Calculated properties

Formula; Symmetry; Method; Result
Ca3Na6P4S16; R3m; r2SCAN meta-GGA; "per-atom electron population of the occupied P(3p) states 2.8; per-atom electron population of the occupied S(3p) states 4.8; DOS-weighted average of E − E_VBM over occupied S 3p states -2.13 eV"
Li3SrTcN3; R-3; r2SCAN meta-GGA; "EFG Vzz (N) -2.65 ×10²¹ V/m²; EFG asymmetry (N) 0.20; magnitude of e²qQ/h at the N site 1.31 MHz; highest ν_NQR(N) 1.05 MHz"